DFT results

## Pd5Ni2Si2Ge2 (P3m1, #156)
DFT (PBEsol) results
calculated bandgap: 0.00 eV

## Ti4TaC5 (I4/m, #87), at the lattice parameters of Zr4TaC5
PET-OMAD-S (machine-learned potential) results
G_H: 100.8 GPa
VRH Young's modulus: 235.7 GPa
elastic stiffness coefficient c11: 234.9 GPa
elastic stiffness coefficient c12: 49.99 GPa
elastic stiffness coefficient c13: 68.05 GPa
elastic stiffness coefficient c33: 227.4 GPa

## ZnIrF6 (R-3)
SevenNet-l3i5 (machine-learned potential) results
G_H: 8.57 GPa
VRH Young's modulus: 22.57 GPa
elastic stiffness coefficient c11: 29.96 GPa
elastic stiffness coefficient c12: 6.57 GPa
elastic stiffness coefficient c13: 19.09 GPa
elastic stiffness coefficient c33: 54.77 GPa

## Eu2MnH6 (P-3m1), on the lattice of Eu2MgH6
TM results
net magnetization: 1.65 μB per atom

## Zn2Cd3S3Se2 (R3m)
hybrid DFT (HSE06) results
calculated lowest direct bandgap: 1.602 eV

## Ba2CaScTi2O9 (P-3m1, #164)
DFT (PBEsol) results
V/N: 12.7 Å³ per atom

## Ta8Co3NiAl12 (R-3m, #166)
DFT (r2SCAN) results
V/N: 14.5 Å³ per atom

## CoPtNiSi3 (Pmm2, #25)
DFT (r2SCAN) results
longest center-to-vertex distance in the Ni coordination polyhedron: 2.505 Å